Calculations on UBiBaKO$_7$ (P2$_1$/m, monoclinic) with strained cells' stresses (r²SCAN) yield a P-wave modulus (AMSET input) of 142 GPa.

With strained cells' stresses (r²SCAN), we obtain for Y3GaTe6 (Cmc21) (temperature: 900, bands: hse06, carriers: holes, doping: 19) a P-wave modulus (AMSET input) of 71 GPa.

Calculations on Mg$_2$BaSb$_2$ (P-3m1, trigonal) (temperature: 300, bands: hse06, carriers: electrons, doping: 19) with strained cells' stresses (r²SCAN) yield a P-wave modulus (AMSET input) of 76 GPa.

Calculations on PbCoPa (F-43m, cubic) (temperature: 900, bands: hse06, carriers: holes, doping: 19) with strained cells' stresses (r²SCAN) yield a P-wave modulus (AMSET input) of 184 GPa.

With strained cells' stresses (r²SCAN), we obtain for TaCuAg$_2$Te$_4$ (P-42m, tetragonal) (temperature: 600, bands: hse06, carriers: electrons, doping: 19) a P-wave modulus (AMSET input) of 41 GPa.

Calculations on full-Heusler TiFe$_2$Ge (Fm-3m, cubic) (temperature: 300, bands: hse06, carriers: electrons, doping: 19) with strained cells' stresses (r²SCAN) yield a P-wave modulus (AMSET input) of 432 GPa.

Calculations on InTlSe$_2$ (R3m, rhombohedral) (temperature: 300, bands: hse06, carriers: electrons, doping: 19) with strained cells' stresses (r²SCAN) yield a P-wave modulus (AMSET input) of 72 GPa.

Calculations on TeSe$_2$ (P2/c, monoclinic) (temperature: 300, bands: hse06, carriers: holes, doping: 19) with strained cells' stresses (r²SCAN) yield a P-wave modulus (AMSET input) of 19 GPa.

Calculations on ScTlSe$_2$ (P6$_3$/mmc, hexagonal) (temperature: 300, bands: hse06, carriers: electrons, doping: 19) with strained cells' stresses (r²SCAN+rVV10) yield a P-wave modulus (AMSET input) of 89 GPa.

Calculations on Cu2MgIn2S5 (Cm) with strained cells' stresses (r²SCAN) yield a P-wave modulus (AMSET input) of 103 GPa.

With strained cells' stresses (r²SCAN+rVV10), we obtain for BaPo (P6$_3$/mmc, hexagonal) (temperature: 900, bands: hse06, carriers: electrons, doping: 19) a P-wave modulus (AMSET input) of 50 GPa.

Calculations on W3MoTe8 (P63/mmc) (temperature: 900, bands: hse06, carriers: electrons, doping: 19) with strained cells' stresses (r²SCAN+rVV10) yield a P-wave modulus (AMSET input) of 82 GPa.

With strained cells' stresses (r²SCAN), we obtain for PbIn$_3$Ni$_4$TiZr$_3$Li$_3$ (Cm, monoclinic) (temperature: 300, bands: hse06, carriers: electrons, doping: 19) a P-wave modulus (AMSET input) of 208 GPa.

With strained cells' stresses (r²SCAN+rVV10), we obtain for Te$_4$S (C2, monoclinic) (temperature: 300, bands: hse06, carriers: electrons, doping: 19) a P-wave modulus (AMSET input) of 37 GPa.

With strained cells' stresses (r²SCAN+rVV10), we obtain for Sn$_3$Te$_2$Se (Pnma, orthorhombic) (temperature: 900, bands: hse06, carriers: holes, doping: 19) a P-wave modulus (AMSET input) of 48 GPa.

Calculations on ZrAt$_2$ (P6$_3$/mmc, hexagonal) (temperature: 600, bands: hse06, carriers: electrons, doping: 19) with strained cells' stresses (r²SCAN+D4) yield a P-wave modulus (AMSET input) of 47 GPa.

Calculations on Bi$_2$SeS$_2$ (Pnma, orthorhombic) with strained cells' stresses (r²SCAN+rVV10) yield a P-wave modulus (AMSET input) of 53 GPa.

With strained cells' stresses (r²SCAN+rVV10), we obtain for CsZnSb (P63/mmc) (temperature: 600, bands: hse06, carriers: holes, doping: 19) a P-wave modulus (AMSET input) of 55 GPa.

With strained cells' stresses (r²SCAN+rVV10), we obtain for HgLi$_2$SiTe$_4$ (I-42m, tetragonal) (temperature: 600, bands: hse06, carriers: electrons, doping: 19) a P-wave modulus (AMSET input) of 47 GPa.

Calculations on MgCu$_2$GeTe$_4$ (I-42m, tetragonal) (temperature: 600, bands: hse06, carriers: electrons, doping: 19) with strained cells' stresses (r²SCAN) yield a P-wave modulus (AMSET input) of 79 GPa.

Calculations on CuHg2AlTe4 (I-42m) (temperature: 600, bands: hse06, carriers: holes, doping: 19) with strained cells' stresses (r²SCAN) yield a P-wave modulus (AMSET input) of 72 GPa.

With strained cells' stresses (r²SCAN+rVV10), we obtain for Ga2Te3 (Cc) a P-wave modulus (AMSET input) of 57 GPa.

Calculations on AgGaSi2As2P2 (C2) (temperature: 300, carriers: holes, doping: 19) with r²SCAN yield a P-wave modulus (AMSET input) of 145 GPa.

Calculations on Mg2HgS3 (Fdd2) with strained cells' stresses (r²SCAN) yield a P-wave modulus (AMSET input) of 84 GPa.

With strained cells' stresses (r²SCAN), we obtain for AuCa$_2$P (P2$_1$/m, monoclinic) (temperature: 600, bands: hse06, carriers: electrons, doping: 19) a P-wave modulus (AMSET input) of 101 GPa.

Calculations on Cd5OS4 (I-4m2) with strained cells' stresses (r²SCAN) yield a P-wave modulus (AMSET input) of 89 GPa.

Calculations on HgAs$_2$ (P4$_3$2$_1$2, tetragonal) (temperature: 600, bands: hse06, carriers: electrons, doping: 19) with strained cells' stresses (r²SCAN) yield a P-wave modulus (AMSET input) of 42 GPa.

With strained cells' stresses (r²SCAN+rVV10), we obtain for ordered TlGa$_{0.5}$Al$_{0.5}$Te$_2$ (I-42m, tetragonal) (temperature: 600, bands: hse06, carriers: electrons, doping: 19) a P-wave modulus (AMSET input) of 52 GPa.

With strained cells' stresses (r²SCAN+U), we obtain for Ni$_2$Tl$_2$O$_7$ (Imma, orthorhombic) a P-wave modulus (AMSET input) of 325 GPa.

With strained cells' stresses (r²SCAN+rVV10), we obtain for Bi$_3$PbIn$_3$Ni$_7$Zr$_6$Th (R3, rhombohedral) (temperature: 900, bands: hse06, carriers: electrons, doping: 19) a P-wave modulus (AMSET input) of 211 GPa.

With strained cells' stresses (r²SCAN), we obtain for Sn$_3$As$_4$ (P-43m, cubic) (temperature: 900, bands: hse06, carriers: electrons, doping: 19) a P-wave modulus (AMSET input) of 76 GPa.

With strained cells' stresses (r²SCAN), we obtain for half-Heusler PdLuSb (F-43m, cubic) (temperature: 300, bands: hse06, carriers: holes, doping: 19) a P-wave modulus (AMSET input) of 168 GPa.